At the transition-state theory on rev-vdW-DF2//r2SCAN+rVV10 (no better than guessing on published processes) level, the initial uptake of tricarbonyl(trimethylenemethane)ruthenium with no inhibitor on bare platinum(111) versus amorphous SiO2, OH coverage 4.1 nm⁻² (p_precursor = 10 Pa) (remark: this method missed its lab check on sticking probabilities; first steps on ideal surfaces, not a film's selectivity; one patch of a glass that a learned potential made; the limits are for a further step that takes 1 s or no time; the reference surface relaxed to a lower form; the slab has a lower form; this approach missed its lab check on selectivity; uptake on Pt(111) may be too high) shows a log10 uptake-rate ratio, Pt(111) over SiO2, at 250 °C (lower bound) of 7.9, a log10 uptake-rate ratio, Pt(111) over SiO2, at 350 °C (lower bound) of 7.5, an upper limit of the log10 uptake-rate ratio Pt(111)/SiO2 at 250 °C of 10.3 and an upper limit of the log10 uptake-rate ratio Pt(111)/SiO2 at 350 °C of 11.6.